Computed values

Within DFT-r2SCAN, substitutional P on the Ni sublattice at the Σ9 (221)/[1$\bar{1}$0] STGB in CsCl-type NiAl (preferred segregation site, areal solute density 1/0.74 nm⁻²) is found to have a distance from the P solute to the nearest Ni atom of 2.20 Å, a distance from the P solute to the nearest Al atom of 2.49 Å, a Bader charge on the P solute atom of -1.56 e and a P solute Voronoi volume of 12.6 Å³.
Within DFT-r2SCAN, P substituting for Al at the coincidence interface of NiAl(110) with Ta-terminated WC-type TaN(0001) (most stable site, one solute atom per 1.51 nm², matched at 13:20 surface cells, rotated by 16.1°, TaN strained by 1.5% and -0.6%) (remark: an idealized interface, with no sites tried inside the TaN) is found to have a distance from the P solute to the nearest Ni atom of 2.19 Å, a distance from the P solute to the nearest Ta atom of 2.51 Å, a distance from the P solute to the nearest Al atom of 2.70 Å, a Bader charge on the P solute atom of -0.77 e and a P solute Voronoi volume of 10.4 Å³.